Calculated properties

Formula & Symmetry & System & Functional & Result \\
\hline
Co$_{2}$YB$_{2}$ & Fmmm, orthorhombic & - & revPBE & N(E) within ~0.4 eV of E$_{F}$ 0.380 states/eV per atom \\
2H-CoBaO$_{3}$ & P6$_{3}$/mmc, hexagonal & Sr substituting for Ba ($\mathrm{Sr_{Ba}}$), x_Sr = 16.7% & DFT (PBEsol) & N(E) within ~0.4 eV of E$_{F}$ 0.444 states/eV per atom; spin polarization near E$_{F}$ -72.05 %; net spin magnetic moment per cell 6.001 μB; largest local magnetic moment (spin contribution) 0.774 μB \\